With LDA, we obtain for WSBr2I2 (P1) a harmonic mean of the directional hole effective masses of 2.467 m₀. With r²SCAN+rVV10, we obtain for C20H10N4O2 (P-1) (at 4 GPa) a harmonic mean of the directional hole effective masses of 2.292 m₀. With mBEEF, we obtain for Ba2ZrO2Se2 (I4/mmm) a harmonic mean of the directional hole effective masses of 0.508 m₀. With LDA, we obtain for C4H12Si (Pnma) (at 8 GPa) a harmonic mean of the directional hole effective masses of 1.266 m₀. With r2SCAN, we obtain for LuSF (R-3m) (+3.38% shear strain between [0001] and [11-20]) a harmonic mean of the directional hole effective masses of 0.552 m₀, a total energy per atom referenced to zero strain of 1.993 meV per atom and a shear stress component of 1.032 GPa. Calculations on cubic spinel Ga2O4Zn (-0.8% uniaxial strain along [001]) with HSE06 (remark: doubtful) yield a harmonic mean of the directional hole effective masses of 1.486 m₀. With vdW-DF-C09, we obtain for F6LiRbTi (P312) (remark: doubtful) a harmonic mean of the directional hole effective masses of 6.022 m₀. With r2SCAN, we obtain for Cd4SSe3 (Pmm2) a harmonic mean of the directional hole effective masses of 0.280 m₀. Calculations on Bi4SSe7 (Cm) (-0.8% uniaxial strain along [010]) with rev-vdW-DF2 yield a harmonic mean of the directional hole effective masses of 0.234 m₀, a total energy per atom referenced to zero strain of 0.329 meV per atom and a tension-positive uniaxial stress of -0.448 GPa. With r2SCAN, we obtain for Ba4MgO5 (I4/m) (remark: doubtful) a harmonic mean of the directional hole effective masses of 1.011 m₀. Calculations on I6K2RbTl3 (C2/m) with vdW-DF-C09 yield a harmonic mean of the directional hole effective masses of 1.165 m₀. Calculations on Ge3O8Pb5 (I4mm) with PBEsol yield a harmonic mean of the directional hole effective masses of 1.377 m₀ and an optical transition energy (median) of 4.524 eV.